DFT results

Task: estimate the r2SCAN+rVV10 result for Mg<sub>2</sub>Cd<sub>3</sub>Se<sub>3</sub>Te<sub>2</sub> [R3m].
Answer: mean electron effective mass 0.13 m_e

Q: What does r2SCAN+rVV10 give for Na<sub>2</sub>TlPS<sub>4</sub> [I-42m]?
A: The mean electron effective mass is 1.60 m_e.